DFT results

r2SCAN with a full core hole predicts that an O atom (neighbours Ga at 1.83 Å (which has 4 O), Ga at 1.85 Å (4 O), Ga at 1.98 Å (5 O)) in amorphous In-Ga-O with In:Ga = 1:5 (melt-quench model no. 1, without defects, 1 eV smearing, energy calibration from the experimental ZnO peak position) (remark: such values missed their lab check; a learned potential made the glass) has an O K-edge absorption onset at a cross section of 0.25 Mb of 532.93 eV, an O K-edge XAS centroid (528–548 eV) of 538.78 eV, an E$_{peak}$ (O K-edge XAS, peak 1 of 2) of 534.6 eV and a position of the 2nd of 2 oxygen K-edge absorption peaks of 539.6 eV.

r2SCAN meta-GGA gives substitutional S adjacent to substitutional Al in Ge (lowest-energy configuration for each charge state) a min eig(P$_{ij}$), elastic dipole tensor, q = -1, E$_{F}$ − E$_{VBM}$ = 0 (positive for expansion) of -3.4 eV, an elastic dipole P$_{mid}$ (intermediate eigenvalue, positive for outward expansion of the crystal), charge -1, E$_{F}$ = VBM of -1.7 eV and an elastic dipole tensor, max. principal value (q = -1, E$_{F}$ at VBM, > 0 for expansion) of 10.6 eV.

RPBE on r2SCAN geometries predicts that Ge diffusion by exchange with a vacancy in TiB$_{2}$ in P6/mmm, hexagonal (substituting for Ti, as a complex with a vacant Ti site) (remark: not checked against measurements; activation energies built on it missed their lab check) has an in-plane migration barrier, (001) plane of 4.54 eV, an E$_{m}$ (3D), upper bound of 8.00 eV and a highest saddle-point energy for solute jumps, relative to the most stable solute–vacancy pair of 4.54 eV.

PBE0-D3(BJ)//ωB97X-D3(BJ) gives the gas-phase oxidative addition Rh(C2H4)Cp + HF → RhH(C2H4)CpF (remark: the same calculation in ωB97M-V missed its lab check on activation energies) a 298 K activation enthalpy for the singlet channel measured from the separated-reactant asymptote of 17.8 kJ/mol.

RPBE//rev-vdW-DF2 gives H$_{2}$O* + I* → HI* + OH* on Al/Cu-terminated η2-CuAl(001) (b < c < a setting) (remark: a lower minimum lies just before the saddle) a barrier height from the separately adsorbed reactants of 0.97 eV.

rev-vdW-DF2 predicts that atomic hydrogen on the Si-terminated (011) surface of MnP-type RhSi (lattice axes b < a < c), precovered with 18.9 F atoms per nm² (supercell area of 1.58 nm²) (remark: the surface itself rearranges; the layer rearranges into a lower form than its reference; an adsorbed state may be short-lived; may include a further rebuilding of the surface) has a net Bader charge of the adsorbate of -0.09 e, a Δφ on adsorption of 0.10 eV and a maximum harmonic vibrational wavenumber of the adsorbate of 1310 cm-1.

Experiment gives GaP (F-43m) a defect level above the valence band of 0.51 eV (for Ni, acceptor, one of two levels). DD-r2SCAN gives Ni on Ga's site in zinc-blende GaP in F-43m (in its lowest form at each charge) (remark: the spin is unsure; not checked against measurements) a (-/0) acceptor level above the valence band of 0.51 eV, a pressure derivative of the (0/-1) level position above the valence-band maximum of 9 meV/GPa and a pressure coefficient of the (0/-1) transition level relative to the conduction band, as depth below the CBM of -27 meV/GPa.

rev-vdW-DF2 gives the band of the wag of NH2 bonded to Al (mixed with the torsion of NH2 bonded to Al; the 3rd highest in wavenumber of 4 such; 3 modes per cell) on AlN(0001) with NH$_{2}$ and NH$_{3}$ coadsorbed in a 3:1 ratio and occupying all top-layer Al sites (1.0 nm² surface cell) (remark: the slab has an unscreened polarization field) a mean harmonic wavenumber weighted by IR intensity of 610 cm-1.

PBEsol on r2SCAN geometries predicts that Ta diffusion by exchange with a vacancy in HfC in Fm-3m, cubic (substituting for Hf, as a complex with a vacant Hf site) (remark: not checked against measurements) has a binding energy of the solute–vacancy pair (positive values mean binding) of 0.17 eV.

LAK with a full core hole on r2SCAN geometries gives an O atom (neighbours Zn at 1.96 Å (which has 4 O), In at 2.09 Å (5 O), In at 2.13 Å (6 O), In at 2.40 Å (6 O)) in amorphous In-Ga-Zn oxide (In:Ga:Zn = 2:1:3) (defect-free, quenched sample 6, 1 eV broadening, energy scale calibrated to ZnO's measured peak) (remark: such values missed their lab check; a learned potential made the glass) an O K-edge absorption onset at a cross section of 0.25 Mb of 531.67 eV, an O K-edge XAS centroid (528–548 eV) of 538.39 eV, an E$_{peak}$ (O K-edge XAS, peak 1 of 2) of 533.1 eV and a position of the 2nd of 2 oxygen K-edge absorption peaks of 536.0 eV.

r2SCAN-D4/SMD//B3LYP-D4 with no outer waters gives the complex formation step Au(C$_{3}$H$_{4}$N$_{2}$)(OH) + C$_{3}$H$_{3}$N$_{2}$⁻ ⇄ Au(C$_{3}$H$_{3}$N$_{2}$)$_{2}$⁻ + H$_{2}$O in aqueous medium (ligand, in any protonation state: pyrazole) (remark: the same calculation in ωB97M-V/SMD missed its lab check; the method's mean absolute error on like measurements is 10.1 log units) a binding constant expressed as log10 K at 25 °C of 13.1.

r2SCAN on HSE06 geometries predicts that substitutional Ni in diamond (C) (charge 0, spin 1, about C3v symmetry, nucleus: C with 4 C at 1.52 to 1.55 Å, 2.47 Å from the atom with the most spin, mean of 3 alike) has a spin-up minus spin-down electron count in the atom's Voronoi cell of -0.005 electrons.